## clean Cu(111), tricarbonyl(1,3-cyclohexadiene)ruthenium adsorbed, 0.88 nm² supercell
transition-state theory on rev-vdW-DF2//r²SCAN+rVV10 results
remark: this method missed its lab check on desorption; a lower, reacted state exists
decadic logarithm of the molecular desorption rate constant in s⁻¹ at 150 °C: 11.9

## Ir(C2H4)Cp adsorbed on Ir(111)
optB88-vdW//rev-vdW-DF2 results
remark: the same calculation in rev-vdW-DF2 missed its lab check
reaction energy of formation from solid iridium, gaseous CH4 and gaseous H2: 6.22 eV